Simulation summary

ScHfN2 [I41/amd]; r2SCAN; least plasma energy over polarisations 6.45 eV; share of sunlight that a flat surface absorbs 24 %; plasmonic quality −ε1/ε2 at 633 nm 6.98; reflectance at 633 nm 90 %; transmittance of daylight through a film 10 nm thick 90 %; contrast of the reflectance between polarisations at 633 nm 4 points
orthorhombic ZrCuP [No. 62], wavelength: 633, thickness: 10; PBEsol; least plasma energy over polarisations 2.36 eV; ratio of the second-greatest to the greatest of the three principal plasma energies 0.89; reflectance at 633 nm 51 %; plasmonic quality −ε1/ε2 at 633 nm 0.00; lightness L* 75; redness a* 1
trigonal Ba2ThS3 [No. 164], wavelength: 633, thickness: 200; PBEsol; least plasma energy over polarisations 1.68 eV; ratio of the second-greatest to the greatest of the three principal plasma energies 1; width of the clear window above the lowest plasmon 0.00 eV; reflectance at 633 nm 11 %; plasmonic quality −ε1/ε2 at 633 nm 0.00; lightness L* 49
tetragonal Y2ZnO2 [No. 139]; r2SCAN; least plasma energy over polarisations 1.61 eV; share of sunlight that a flat surface absorbs 50 %; transmittance of daylight through a film 200 nm thick 0.0 %; ratio of the second-greatest to the greatest of the three principal plasma energies 1